| Compound | Space group | Case | Method | Remark | Result |
|---|---|---|---|---|---|
| yttrium orthoaluminate perovskite | - | substitutional Se impurity at the Al site (Se_Al), sublattice concentration 1/8 | HSE06 | - | calculated widest gap near the Fermi level 2.037 eV; calculated gap between filled and empty levels 2.037 eV; net spin moment of the cell 1 μB; largest spin moment on one atom 0.348 μB |
| monoclinic MgZrTiO5 | Cm | neutral O vacancy defect (Vac_O) (site 5 of 10), 48-atom host supercell, chemical potentials taken from the elemental phases | r²SCAN | - | formation energy 5.8 eV |
| cubic Co4InO8 | F-43m | (001) surface, t_film = 4.1 Å | r²SCAN | - | electron affinity 5.8 eV |
| orthorhombic Au8In2Ge | Immm | (001) surface, t_film = 11.8 Å | r²SCAN | - | surface energy 0.9 J/m2 |
| LaSc2Ga4 | Immm | (100) surface, 8.1 Å film | HSE06 | - | density of states within about 0.2 eV of the Fermi level 0.637 states/eV per atom |
| BaPt2InSn | P-1 | - | HSE06 | - | density of states within about 0.4 eV of the Fermi level 0.462 states/eV per atom |
| tetragonal Hf2Sn | I4/mcm | (100) surface, t_film = 13.6 Å | r²SCAN | - | calculated band gap 0.0 eV |
| monoclinic CoNi2Si3 | P2_1/m | - | HSE06 | - | calculated band gap 0.0 eV |
| monoclinic MgSnSi2O7 | C2 | substitutional Ge impurity at the Si site (Ge_Si), sublattice concentration 1/6 | MACE-MPA-0+D3(BJ) (machine-learned potential) | - | substitution energy 3.4 eV |
| tetragonal SrLa2AlO | P4/mmm | neutral La vacancy defect (Vac_La), supercell size: 30 atoms | r²SCAN | - | mean outward shift of the defect site's first shell of neighbours 0.110 Å; largest shift of a host atom 0.282 Å |
| orthorhombic GaAl3As3Sb | Amm2 | substitutional Be impurity at the Al site (Be_Al) (next to 2 As and 2 Sb), sublattice concentration 1/12 | PET-OMat-S (machine-learned potential) | - | substitution energy 0.7 eV |
| rhombohedral Hf2CrMn3 | R-3m | - | LDA | - | calculated band gap 0.0 eV |
| Rb2Mn3S4 | Ibam | neutral S vacancy, 36-atom cell | HSE06 | not the ground state | calculated widest gap near the Fermi level 1.658 eV; calculated gap between filled and empty levels 1.658 eV; net spin moment of the cell 60 μB; largest spin moment on one atom 4.522 μB |
| orthorhombic ScCoSn4 | Fmmm | neutral H interstitial (H_i), 24-atom host supercell, chemical potentials taken from the elemental phases | PBEsol | - | formation energy 0.1 eV |
| orthorhombic K2TlPO4 | Imm2 | (100) surface, t_film = 11.3 Å | PBEsol | - | surface energy 0.3 J/m2 |
| tetragonal LiCl (lithium chloride) | P4_2/mnm | (101) surface, t_film = 10.1 Å | PBEsol | - | surface energy 0.2 J/m2 |